reaction Ru(C2H5)Cp(CO)2* → Ru(C2H5)Cp(CO)* + CO* on Ru(10-15) precovered with 1.8 (Cp) per nm², slab area 1.69 × 10⁻¹⁴ cm² per cell / r2SCAN+rVV10//rev-vdW-DF2 (remark: the same calculation in rev-vdW-DF2 missed its lab check on clean surfaces' barriers; it binds differently on the clean surface) / energy of the transition state less that on the clean surface, both relative to the gas 0.19 eV
elementary step Ir(MeNC(Me)NMe)(CO)₂* → Ir(CH₃NC(CH₃)NCH₂)(CO)₂* + H* on an Al-precovered (11.2 nm⁻²) Ir(111) slab, 1.61 nm² cell, Me-amd: N,N'-dimethylacetamidinate / optB88-vdW//rev-vdW-DF2 (remark: the same calculation in rev-vdW-DF2 missed its lab check on clean surfaces' barriers; the barrier may be far too high, as the path may not begin at the reactant's lowest pose; the search may have missed a lower arrangement of the layer; only an estimate, as no saddle converged; it binds differently on the clean surface) / energy of the transition state less that on the clean surface, both relative to the gas 0.09 eV